Simulation summary

Calculations on the Pd4Au3Ag2In3(010) surface (Imm2, orthorhombic) (12.6 Å thick film) with r²SCAN (remark: doubtful) yield a mean density of states in a window of roughly ±0.2 eV centred on EF of 0.417 states/eV per atom.